First-principles data

At the r2SCAN+rVV10 level, Ta3SiBi2 (P4/nmm, No. 129) shows a V/N of 22.1 Å³/atom.
At the DFT-r2SCAN level, MoCu5O4 (C2/c, No. 15) shows a V/N of 15.7 Å³/atom.
According to DFT-r2SCAN, ordered Mg0.125Zn0.875Se (F-43m, No. 216) has a V/N of 23.2 Å³/atom.
According to r2SCAN+rVV10, Be9Al2SiC7 (R3m) has a V/N of 8.0 Å³/atom.